We ran DFT-r2SCAN on the (001) facet of Cs₂Ni(CN)₄ (space group I4/mcm) (nonmagnetic calculation) and found that its surface energy per unit area is 0.10 J/m2.
When LaMgAlSiN₄ (space group P3₁) is calculated with DFT-r2SCAN, the mass density is 4.60 g/cc, the energy relative to competing phases is 70 meV atom⁻¹ and the cohesive energy of the solid is 5.54 eV per atom.
When a neutral O vacancy in Sr2TiGeO6 (space group Fm-3m) is calculated with DFT-r2SCAN, the change in total cell magnetization due to one vacancy is 0.00 μ_B.
We ran DFT-r2SCAN on the (130) facet of Mg₆GeO₈ (space group Cmcm) and found that its surface energy per unit area is 1.21 J/m2.
We ran derived from HSE06, and from the study of self-trapping (r²SCAN, with the carrier's self-interaction removed) on Rb2GeBr4 (space group P21/m) and found that its computed bandgap minus the depth of the self-trapped hole (STH) level is 1.87 eV.
When the (101) facet of CaIr₂Be₂ (space group I4/mmm) is calculated with DFT-r2SCAN, the surface energy per unit area is 1.42 J/m2.
We ran r²SCAN+U on Mg₂NiO₄ (space group Cmmm) and found that its volume per atom is 10.0 Å³/atom.
We ran DFT-r2SCAN on Mn₃TiN₄ (space group Pm3̄m) and found that its mass density is 6.00 g/cc, its energy relative to competing phases is 4 meV atom⁻¹, its cohesive energy of the solid is 5.12 eV per atom and its total density of states (TDOS) at EF is 0.33 per eV per atom.